Computed values

r2SCAN run on monoclinic ordered In₀.₇₅Ga₀.₂₅Te₀.₅Se₀.₅ in C2, uniaxially strained by -2.4% along [001] finished: lattice constant a = 10.83 Å, lattice constant b = 8.654 Å, lattice constant c = 6.569 Å, density = 5.631 g/cm³, mean distance to the nearest neighbour = 2.702 Å, shortest distance from In to its first shell of neighbours = 2.606 Å
PBE+D3(BJ) run on hexagonal Al1 B1 N1 P1 in P6̄m2, uniaxially strained by -3% along [112̄0] finished: lattice constant a = 3.160 Å, lattice constant c = 6.495 Å, density = 2.500 g/cm³, mean distance to the nearest neighbour = 1.801 Å, shortest distance from P to its first shell of neighbours = 1.798 Å, longest distance from P to its first shell of neighbours = 1.820 Å
PBE run on monoclinic Al1 La1 S8 Ta2 in Cm finished: lattice constant a = 18.32 Å, lattice constant b = 4.783 Å, lattice constant c = 6.670 Å, density = 4.494 g/cm³, mean distance to the nearest neighbour = 2.342 Å, β of the conventional cell = 97.48 °
PBEsol run on rhombohedral Au4 In1 Sn1 in R3 finished: lattice constant a = 5.501 Å, lattice constant c = 13.36 Å, density = 14.54 g/cm³, mean distance to the nearest neighbour = 2.814 Å
PBE+D3(BJ) run on rhombohedral Cl1 Cu1 F1 H1 in R3m, (0001) in-plane biaxial strain of +1% finished: lattice constant a = 3.892 Å, density = 2.791 g/cm³, mean distance to the nearest neighbour = 1.555 Å, shortest distance from H to its first shell of neighbours = 0.955 Å, longest distance from H to its first shell of neighbours = 0.955 Å, strain normal to the (0001) plane = -0.428 %
PBE run on rhombohedral Mn6 Si4 Zn1 in R3̄m finished: lattice constant a = 5.026 Å, lattice constant c = 18.77 Å
PBEsol run on rhombohedral Ba1 Pb1 S2 in R3̄m finished: lattice constant a = 4.348 Å, lattice constant c = 21.19 Å, density = 5.868 g/cm³, mean distance to the nearest neighbour = 3.044 Å, shortest distance from Pb to its first shell of neighbours = 3.017 Å, longest distance from Pb to its first shell of neighbours = 3.017 Å
PBE run on orthorhombic Au1 Li1 Te1 in Fddd finished: lattice constant a = 10.15 Å, lattice constant b = 10.79 Å, lattice constant c = 11.81 Å, density = 6.810 g/cm³, mean distance to the nearest neighbour = 2.695 Å, shortest distance from Te to its first shell of neighbours = 2.606 Å
PBEsol run on monoclinic ordered Sc₀.₆Ga₀.₄N in C2/m, (100) in-plane biaxial strain of -1.5% finished: lattice constant a = 10.30 Å, lattice constant b = 3.063 Å, lattice constant c = 7.427 Å, density = 5.533 g/cm³, mean distance to the nearest neighbour = 2.139 Å, shortest distance from Sc to its first shell of neighbours = 2.164 Å
LDA run on Na3AsS4 in P-421c, at 3 GPa finished: lattice constant a = 6.666 Å, lattice constant c = 6.714 Å, density = 3.030 g/cm³, mean distance to the nearest neighbour = 2.385 Å, mean distance from the As site to its 4 nearest neighbours = 2.177 Å
r2SCAN+D3(BJ) run on WMo3S8 in Imm2, -2% uniaxial strain along [001] finished: lattice constant a = 3.186 Å, lattice constant b = 24.74 Å, lattice constant c = 5.381 Å, density = 5.702 g/cm³, mean distance to the nearest neighbour = 2.385 Å, shortest distance from Mo to its first shell of neighbours = 2.384 Å
PBE run on Ce2ZrO6 in P-3m1, +0.8% biaxial strain in the (0001) plane finished: lattice constant a = 3.831 Å, lattice constant c = 9.110 Å, density = 6.704 g/cm³, mean distance to the nearest neighbour = 2.265 Å, shortest distance from O to its first shell of neighbours = 2.144 Å, longest distance from O to its first shell of neighbours = 2.735 Å